Computed values

## Hf$_{2}$N$_{2}$O in I4/mmm, external pressure of 4.5 GPa
PET-MAD-S 1.6 (machine-learned potential) results
mean atomic volume: 16.9 A^3/atom

## YAlN2 in P3m1
PBE results
mean clamped-ion dielectric constant: 6.113
static refractive index n(0) averaged over directions: 2.472
birefringence Δn (n$_{e}$ − n$_{o}$): -0.139